Relaxed structures from a DFT study of these cases:
- a 2-atom Nb cluster on Si(111), with one CH3 on each top Si atom
- a single Nb adatom on Si(111), with one CH3 on each top Si atom
- a 3-atom Nb cluster on Si(111), with one CH3 on each top Si atom
- a 4-atom Nb cluster on Si(111), with one CH3 on each top Si atom
- a 5-atom Nb cluster on Si(111), with one CH3 on each top Si atom
- a 6-atom Nb cluster on Si(111), with one CH3 on each top Si atom

They can include metastable forms and reference structures, such as a clean host or a free molecule. Learned potentials proposed many of the starting structures, and made any amorphous part.

A slab (C9H36Nb6Si54), relaxed in r2SCAN+rVV10 with the first 27 atoms held:
105
Lattice="11.531 0 0 -5.7655 9.9861 0 0 0 29.4" pbc="T T F"
H 1.919 1.111 2
H 5.762 1.111 2
H 9.606 1.111 2
H -0.003 4.44 2
H 3.841 4.44 2
H 7.684 4.44 2
H -1.925 7.769 2
H 1.919 7.769 2
H 5.762 7.769 2
Si 1.919 1.111 3.496
Si 5.762 1.111 3.496
Si 9.606 1.111 3.496
Si -0.003 4.44 3.496
Si 3.841 4.44 3.496
Si 7.684 4.44 3.496
Si -1.925 7.769 3.496
Si 1.919 7.769 3.496
Si 5.762 7.769 3.496
Si 3.841 0.002 4.28
Si 7.684 0.002 4.28
Si 11.528 0.002 4.28
Si 1.919 3.33 4.28
Si 5.762 3.33 4.28
Si 9.606 3.33 4.28
Si -0.003 6.659 4.28
Si 3.841 6.659 4.28
Si 7.684 6.659 4.28
Si 0.001 0.031 6.645
Si 3.813 0.02 6.63
Si -1.902 3.335 6.619
Si 1.903 3.337 6.647
Si 5.772 3.307 6.622
Si -0.006 6.633 6.624
Si 3.838 6.622 6.641
Si -3.795 6.672 6.622
Si 1.906 9.962 6.612
Si 5.813 5.538 7.336
Si 3.838 2.237 7.426
Si 7.707 2.192 7.367
Si -3.865 8.877 7.431
Si -0.037 8.871 7.35
Si 3.847 8.856 7.35
Si -0.012 2.243 7.482
Si -1.92 5.524 7.497
Si 1.905 5.543 7.49
Si 7.982 4.6 9.289
Si 7.724 2.218 9.699
Si 5.683 5.53 9.66
Si 3.775 8.833 9.693
Si -0.056 8.949 9.684
Si 3.792 2.301 9.792
Si -0.032 2.456 9.844
Si 1.323 5.529 9.801
Si -3.886 8.901 9.798
Si -1.199 5.497 9.872
Si 5.728 1.13 10.529
Si 9.723 1.062 10.482
Si 3.704 4.533 10.508
Si -1.901 7.781 10.518
Si 1.777 7.771 10.456
Si 1.834 1.198 10.629
Si 5.722 7.751 10.636
Nb 6.273 3.615 11.326
Nb 9.349 3.627 11.287
Nb 7.756 6.018 11.308
Nb 2.269 5.946 12.291
Nb 3.582 8.109 12.306
C 9.705 1.177 12.414
Nb 4.887 5.948 12.384
C -1.997 7.927 12.439
C 5.817 1.092 12.45
C 1.823 1.224 12.532
Si -0.284 4.918 12.528
H 6.608 0.4 12.744
H -2.403 8.902 12.714
H 10.591 0.656 12.791
H 1.303 0.349 12.934
H 4.871 0.738 12.861
H 8.801 0.779 12.887
H 1.302 2.126 12.869
H 9.886 2.194 12.865
H -0.998 7.809 12.862
H 2.826 1.245 12.959
H 6.021 2.036 13.003
C 7.787 4.431 13.021
H -2.62 7.189 12.993
H 8.686 3.82 13.31
H 6.898 3.851 13.398
H 7.823 5.249 13.755
H 2.544 4.628 14.035
H 1.381 6.848 14.021
C 2.063 7.749 13.987
H 1.337 8.568 14.012
H 5.519 8.688 14.02
C 3.628 4.934 14.078
H 6.109 7.074 14.078
C 5.158 7.651 14.061
H 4.115 3.961 14.191
C -0.759 5.393 14.353
H -1.784 5.162 14.649
H -0.555 6.43 14.627
H -0.101 4.779 14.983
H 3.718 5.489 15.017
H 4.672 7.487 15.024
H 2.568 7.699 14.957

A slab (C9H36Nb6Si54, net moment 1.9 μB), relaxed in PBEsol with the first 27 atoms held:
105
Lattice="11.531 0 0 -5.7655 9.9861 0 0 0 29.4" pbc="T T F"
H 1.919 1.111 2
H 5.762 1.111 2
H 9.606 1.111 2
H -0.003 4.44 2
H 3.841 4.44 2
H 7.684 4.44 2
H -1.925 7.769 2
H 1.919 7.769 2
H 5.762 7.769 2
Si 1.919 1.111 3.496
Si 5.762 1.111 3.496
Si 9.606 1.111 3.496
Si -0.003 4.44 3.496
Si 3.841 4.44 3.496
Si 7.684 4.44 3.496
Si -1.925 7.769 3.496
Si 1.919 7.769 3.496
Si 5.762 7.769 3.496
Si 3.841 0.002 4.28
Si 7.684 0.002 4.28
Si 11.528 0.002 4.28
Si 1.919 3.33 4.28
Si 5.762 3.33 4.28
Si 9.606 3.33 4.28
Si -0.003 6.659 4.28
Si 3.841 6.659 4.28
Si 7.684 6.659 4.28
Si 3.844 0.003 6.627
Si 7.685 0.004 6.625
Si 11.529 0 6.624
Si -1.925 3.333 6.62
Si 1.919 3.33 6.627
Si 5.761 3.332 6.627
Si -3.843 6.657 6.621
Si -0.002 6.658 6.623
Si 3.839 6.66 6.625
Si -0.006 2.221 7.394
Si 3.841 2.222 7.412
Si 7.686 2.225 7.398
Si -1.923 5.549 7.403
Si 1.918 5.549 7.403
Si 5.764 5.553 7.398
Si -3.842 8.875 7.393
Si 0 8.877 7.4
Si 3.84 8.879 7.402
Si -0.018 2.23 9.737
Si 7.691 2.227 9.744
Si -1.922 5.549 9.748
Si 5.774 5.561 9.744
Si -3.839 8.868 9.735
Si -0.001 8.857 9.746
Si 3.838 8.878 9.748
Si 3.843 2.223 9.768
Si 1.906 5.554 9.75
Si 1.901 1.105 10.492
Si 5.776 1.094 10.505
Si 9.603 1.109 10.538
Si 7.686 4.444 10.542
Si 3.842 4.461 10.511
Si -1.924 7.764 10.545
Si 5.766 7.781 10.532
Si -0.006 4.437 10.551
Si 1.924 7.766 10.551
C 1.859 1.061 12.407
C 5.844 1.134 12.422
C 9.584 1.114 12.446
C 3.867 4.512 12.435
C 7.695 4.496 12.446
C -1.874 7.736 12.444
C 5.775 7.817 12.438
C -0.029 4.406 12.453
C 1.93 7.748 12.458
H 1.179 0.252 12.734
H 5.554 2.179 12.706
H 8.991 0.272 12.837
H 2.891 0.845 12.78
H 6.87 0.915 12.769
H 1.506 2.043 12.792
H 9.15 2.05 12.833
H -0.721 3.629 12.814
H 3.24 3.661 12.828
H 8.701 4.29 12.845
H 4.926 4.388 12.754
H 3.457 5.467 12.804
H 7.396 5.495 12.801
H 1.373 6.881 12.849
H -2.59 7.004 12.849
H 5.16 7.003 12.849
H -0.869 7.439 12.782
H 2.959 7.689 12.846
H 6.795 7.71 12.84
H 5.356 8.765 12.81
H 5.137 0.399 12.879
H 10.602 1.026 12.857
H 7 3.765 12.896
H 0.959 4.191 12.899
H -0.37 5.371 12.86
H -2.099 8.714 12.91
H 1.466 8.655 12.875
Nb 5.25 1.695 14.893
Nb 4.091 3.688 14.893
Nb 2.357 1.36 14.972
Nb 2.001 3.484 16.143
Nb -1.756 9.953 16.098
Nb 3.639 2.08 17.246

A slab (C9H36Nb6Si54, net moment 1.9 μB), relaxed in rev-vdW-DF2 with the first 27 atoms held:
105
Lattice="11.531 0 0 -5.7655 9.9861 0 0 0 29.4" pbc="T T F"
H 1.919 1.111 2
H 5.762 1.111 2
H 9.606 1.111 2
H -0.003 4.44 2
H 3.841 4.44 2
H 7.684 4.44 2
H -1.925 7.769 2
H 1.919 7.769 2
H 5.762 7.769 2
Si 1.919 1.111 3.496
Si 5.762 1.111 3.496
Si 9.606 1.111 3.496
Si -0.003 4.44 3.496
Si 3.841 4.44 3.496
Si 7.684 4.44 3.496
Si -1.925 7.769 3.496
Si 1.919 7.769 3.496
Si 5.762 7.769 3.496
Si 3.841 0.002 4.28
Si 7.684 0.002 4.28
Si 11.528 0.002 4.28
Si 1.919 3.33 4.28
Si 5.762 3.33 4.28
Si 9.606 3.33 4.28
Si -0.003 6.659 4.28
Si 3.841 6.659 4.28
Si 7.684 6.659 4.28
Si 3.842 0.002 6.639
Si 7.685 0.002 6.637
Si 11.526 0.001 6.636
Si 1.918 3.33 6.638
Si 5.761 3.33 6.638
Si 9.604 3.333 6.632
Si -0.004 6.658 6.633
Si 3.839 6.66 6.637
Si 7.686 6.658 6.632
Si -0.008 2.222 7.419
Si 3.84 2.221 7.435
Si 7.685 2.223 7.424
Si -1.925 5.55 7.425
Si 1.916 5.55 7.425
Si 5.763 5.552 7.421
Si -3.847 8.875 7.42
Si -0.002 8.876 7.424
Si 3.84 8.879 7.43
Si -0.016 2.229 9.772
Si 3.843 2.221 9.799
Si 7.692 2.225 9.781
Si -1.925 5.551 9.779
Si 1.907 5.556 9.782
Si 5.77 5.555 9.777
Si -3.846 8.866 9.774
Si -0.004 8.861 9.779
Si 3.837 8.878 9.789
Si 1.903 1.105 10.536
Si 5.775 1.097 10.55
Si 9.607 1.11 10.587
Si -0.008 4.441 10.583
Si 7.686 4.443 10.582
Si 3.838 4.457 10.554
Si -1.926 7.766 10.584
Si 1.919 7.768 10.594
Si 5.76 7.771 10.582
C 1.851 1.077 12.458
C 5.822 1.107 12.477
C 9.598 1.116 12.506
C -0.023 4.431 12.494
C 3.857 4.512 12.484
C 7.689 4.472 12.497
C -1.895 7.756 12.495
C 1.922 7.754 12.511
C 5.774 7.785 12.502
H 1.19 0.259 12.792
H 6.852 0.943 12.834
H 1.47 2.047 12.831
H 5.466 2.111 12.802
H 4.906 4.396 12.818
H 3.445 5.466 12.847
H 5.165 0.321 12.9
H 9.014 0.271 12.9
H 2.875 0.896 12.852
H 10.617 1.036 12.912
H 9.159 2.045 12.897
H -0.699 3.652 12.876
H 3.238 3.673 12.885
H 7.034 3.695 12.921
H 0.972 4.239 12.926
H 8.7 4.31 12.896
H -0.371 5.396 12.893
H 7.336 5.444 12.874
H 1.362 6.893 12.904
H -2.56 6.98 12.902
H 5.182 6.951 12.905
H -0.879 7.547 12.86
H 2.948 7.693 12.903
H 6.797 7.696 12.896
H -2.205 8.718 12.932
H 1.462 8.664 12.923
H 5.338 8.716 12.892
Nb 2.293 1.369 15.147
Nb 5.202 1.679 15.104
Nb 4.062 3.688 15.09
Nb 1.941 3.51 16.329
Nb -1.847 9.927 16.291
Nb 3.575 2.083 17.45
